RPBE//r2SCAN+rVV10 predicts that the removal of one surface atom as SiF4(g) on restructured amorphous Si3N4 surface bearing NH2 and NH following uptake of 6.9 HF per nm² (periodic surface cell, 1.16 nm² in area) (remark: not checked against measurements; a rebuilt layer, which a real surface needn't reach; an upper bound; one patch of a glass that a learned potential made; the starting surface has a lower form) has a ΔE_rem (minimum over sites found, any ligands supplied by the surface) of 4.19 eV. rev-vdW-DF2//r2SCAN+rVV10 gives the removal of one surface atom as AuF3(g) on gold (111) surface, bare before adsorption, with 6.9 × 10¹⁴ F atoms/cm² adsorbed (periodic surface cell, 0.87 nm² in area) (remark: not checked against measurements; a rebuilt layer, which a real surface needn't reach; an upper bound) a ΔE_rem (minimum over sites found, any ligands supplied by the surface) of 2.94 eV. RPBE//r2SCAN+rVV10 predicts that the removal of one surface atom as GeH3(g) on H-terminated Ge(110) (one H per top Ge atom) with 4.4 H per nm² additionally adsorbed (periodic surface cell, 1.36 nm² in area) (remark: not checked against measurements; a rebuilt layer, which a real surface needn't reach; an upper bound) has a ΔE_rem (minimum over sites found, any ligands supplied by the surface) of 2.14 eV. rev-vdW-DF2//r2SCAN+rVV10 gives the removal of one surface atom as AlCl3(g) on hydroxylated α-Al2O3(1-102), with 4.1 terminal OH and 4.1 bridging OH per nm², after adsorbing 4.9 HCl per nm² (periodic surface cell, 1.22 nm² in area) (remark: not checked against measurements; an upper bound; the starting surface has a lower form) a ΔE_rem (minimum over sites found, any ligands supplied by the surface) of 3.92 eV. HSE06//r2SCAN+rVV10 gives the removal of one surface atom as SiS(g) on initially bare 4H-SiC(11-20), after adsorbing 3.7 S per nm² (1.07 nm² cell) (remark: not checked against measurements; an upper bound) a ΔE_rem (minimum over sites found, any ligands supplied by the surface) of 5.81 eV.